ZrO2 (P4_2/nmc), Rh at the Zr position
functional: DFT-r2SCAN
remark: the spin is unsure
N_unpaired (q = +4): 3
N_unpaired (q = +3): 2
N_unpaired (q = +2): 1
N_unpaired (q = +1): 2
N_unpaired (q = 0): 1
N_unpaired (q = -1): 0.0

ordered Hf0.5Zr0.5O2 (Cmmm), Co at the Zr position
functional: DFT-r2SCAN
N_unpaired (q = +2): 3
N_unpaired (q = +1): 2
N_unpaired (q = 0): 1
N_unpaired (q = -2): 3
N_unpaired (q = -3): 2
Co site-projected magnetic moment inside the PAW augmentation sphere, defect charge +2: 1.27 Bohr magnetons

Ge, substitutional La impurity
functional: DFT-r2SCAN
N_unpaired (q = +1): 0.0
N_unpaired (q = 0): 1
N_unpaired (q = -1): 0.0
La site-projected magnetic moment inside the PAW augmentation sphere, defect charge 0: 0.06 Bohr magnetons

rhombohedral YOF, Ru at the Y position
functional: DFT-r2SCAN
remark: the spin is unsure
N_unpaired (q = +3): 2
N_unpaired (q = +2): 1
N_unpaired (q = +1): 0.0
N_unpaired (q = 0): 3
N_unpaired (q = -1): 2
N_unpaired (q = -2): 1